r2SCAN+rVV10 gives a free-standing (001) slab of polar orthorhombic (Pca21) ZrO2 with 3 cation layers (polar axis [001], coverage of 2 H2O per 27 Å² on each face, with 1 H⁺ per 27 Å² shifted from the positive face to the negative face) (remark: not checked against measurements) an effective coordination number in cation layer 1, counted from the positively polarized surface of 6.8, an effective coordination number in cation layer 2, counted from the positively polarized surface of 6.7 and an effective coordination number in cation layer 3, counted from the positively polarized surface of 6.7.

r2SCAN+rVV10 predicts that a free-standing (011) slab of polar orthorhombic (Pca21) Hf0.5Zr0.5O2 with 4 cation layers ([001] polar axis, Hf and Zr on alternating atomic planes, coverage per 37 Å² of 1 OH⁻ (positive face) and 1 H⁺ (negative face)) (remark: not checked against measurements) has an effective coordination number in cation layer 1, counted from the positively polarized surface of 5.7, an effective coordination number in cation layer 2, counted from the positively polarized surface of 6.5, an effective coordination number in cation layer 3, counted from the positively polarized surface of 6.7 and an effective coordination number in cation layer 4, counted from the positively polarized surface of 5.2.

r2SCAN+rVV10 gives a free-standing (111) film of 5 cation layers cut from polar orthorhombic (Pca21) HfO2 (polar axis c, with 1 × (O replaced by 2 F) on each face per 45 Å² cell) (remark: not checked against measurements) an effective coordination number in cation layer 1, counted from the positively polarized surface of 5.9, an effective coordination number in cation layer 2, counted from the positively polarized surface of 6.6, an effective coordination number in cation layer 3, counted from the positively polarized surface of 6.6, an effective coordination number in cation layer 4, counted from the positively polarized surface of 6.5 and an effective coordination number in cation layer 5, counted from the positively polarized surface of 5.7.